r2SCAN meta-GGA run on Zr8O [P-3m1] finished: crystallographic density Dx = 6.50 g/cm3, cohesive energy = 6.04 eV/atom, Fermi-level density of states = 0.637 per eV per atom
r2SCAN meta-GGA run on BaBi2PbSr4 [I-4m2] finished: crystallographic density Dx = 4.69 g/cm3, E_compound − E_competing phases = 104 meV atom⁻¹, cohesive energy = 2.95 eV/atom
r2SCAN meta-GGA run on orthorhombic BMn2 finished: crystallographic density Dx = 7.29 g/cm3, E_compound − E_competing phases = 37 meV atom⁻¹, cohesive energy = 4.49 eV/atom, Fermi-level density of states = 0.22 per eV per atom [measured: density 7.19 g/cm³ (orthorhombic, FeCrB type, single crystal, X-ray diffraction)]
r2SCAN+rVV10 run on Br6Se2Zr3 [P-3m1], spin-unpolarized finished: crystallographic density Dx = 4.95 g/cm3, cohesive energy = 4.50 eV/atom, Fermi-level density of states = 0.489 per eV per atom